Calculated properties

At the RPBE on rescaled r²SCAN geometries level, a self-supporting film (orientation (111), thickness 0.66 nm) of Rh (Fm-3m) (thickness: 3 atomic layers, top-side adsorbate: ordered N at 8 atoms/nm², temperature: 300 K, transport direction: [1-21]) (remark: not checked against measurements; functionals differ widely on its moments) shows a ballistic conductance per width of 11.9 G₀/nm, a ballistic conductance per cross-sectional area of 1.38 ×10¹⁵ S/m², a ratio to the bulk's ballistic conductance per area of 0.612, a ratio to the bulk's conductivity (at the same constant relaxation time) of 0.371 and a ratio to the clean film's ballistic conductance (along the same crystal direction) of 0.698.
At the PBEsol on rescaled r²SCAN geometries level, a self-supporting film (orientation (100), thickness 1.02 nm) of Al3Sc (Pm-3m) (conduction along [011] at 300 K, ordered array of 6 hydrogen adatoms per nm² on the upper face of 5 atomic layers ending in aluminum on both sides) (remark: not checked against measurements) shows a ballistic conductance per width (Fermi level shifted by -0.2 eV) of 5.97 G₀/nm, a ballistic conductance per width (Fermi level shifted by -0.1 eV) of 7.24 G₀/nm, a ballistic conductance per width (Fermi level shifted by +0.1 eV) of 7.66 G₀/nm and a ballistic conductance per width (Fermi level shifted by +0.2 eV) of 7.68 G₀/nm.
According to PBEsol on rescaled r²SCAN geometries, a self-supporting film (orientation (100), thickness 0.21 nm) of TiN (Fm-3m) (1 atom thick, at 300 K, current in the [011] direction) (remark: not checked against measurements) has a ballistic conductance per width (Fermi level shifted by -0.2 eV) of 3.08 G₀/nm, a ballistic conductance per width (Fermi level shifted by -0.1 eV) of 3.45 G₀/nm, a ballistic conductance per width (Fermi level shifted by +0.1 eV) of 3.95 G₀/nm and a ballistic conductance per width (Fermi level shifted by +0.2 eV) of 4.43 G₀/nm.
At the r2SCAN meta-GGA level, a self-supporting film (orientation (100), thickness 1.16 nm) of Ta (Im-3m) ([001] transport, 7 ML slab, 300 K) (remark: not checked against measurements) shows a ballistic conductance per width of 15.2 G₀/nm, a ballistic conductance per cross-sectional area of 1.02 ×10¹⁵ S/m², a ratio to the bulk's ballistic conductance per area of 0.579 and a ratio to the bulk's conductivity (at the same constant relaxation time) of 0.467.
According to PBEsol on rescaled r²SCAN geometries, a free-standing 0.22 nm thick (111) film of Ir (Fm-3m) (1 atomic layer, 300 K, current along [1-21]) (remark: not checked against measurements; the relaxation wasn't fully converged) has a ballistic conductance per width of 10.0 G₀/nm, a ballistic conductance per cross-sectional area of 3.51 ×10¹⁵ S/m², a ratio to the bulk's ballistic conductance per area of 1.73, a ratio to the bulk's conductivity (at the same constant relaxation time) of 1.59 and a share of the ballistic conductance in the majority spin channel of 34 %.
According to r2SCAN meta-GGA, a self-supporting film (orientation (110), thickness 1.84 nm) of CuAl2 (I4/mcm) (ordered nitrogen adsorption at 4.9 atoms/nm² on the upper face of a slab of 17 atomic planes, each side ending in Al initially 1.35 Å from the Al plane beneath, conduction along [001] at 300 K) (remark: not checked against measurements) has a ballistic conductance per width of 13.2 G₀/nm, a ballistic conductance per cross-sectional area of 0.558 ×10¹⁵ S/m², a ratio to the bulk's ballistic conductance per area of 0.500, a ratio to the bulk's conductivity (at the same constant relaxation time) of 0.314 and a ratio to the clean film's ballistic conductance (along the same crystal direction) of 0.679.
At the PBEsol + non-self-consistent spin-orbit coupling on rescaled r²SCAN geometries level, a self-supporting film (orientation (111), thickness 0.95 nm) of Ag (Fm-3m) ([1-21] transport, 4 ML slab, 300 K) (remark: not checked against measurements) shows a ballistic conductance per width of 10.8 G₀/nm, a ballistic conductance per cross-sectional area of 0.894 ×10¹⁵ S/m², a ratio to the bulk's ballistic conductance per area of 1.01 and a ratio to the bulk's conductivity (at the same constant relaxation time) of 0.983.
According to PBEsol on rescaled r²SCAN geometries, a self-supporting film (orientation (100), thickness 0.77 nm) of NiSi (Pnma) (12 atomic planes, both sides ending in Si 0.87 Å above the adjacent Ni plane as cut, ordered O overlayer adsorbed on the upper side at 5.4 atoms nm⁻², current in the [010] direction at 300 K) (remark: not checked against measurements) has a ballistic conductance per width (Fermi level shifted by -0.2 eV) of 6.88 G₀/nm, a ballistic conductance per width (Fermi level shifted by -0.1 eV) of 7.31 G₀/nm, a ballistic conductance per width (Fermi level shifted by +0.1 eV) of 5.94 G₀/nm and a ballistic conductance per width (Fermi level shifted by +0.2 eV) of 5.86 G₀/nm.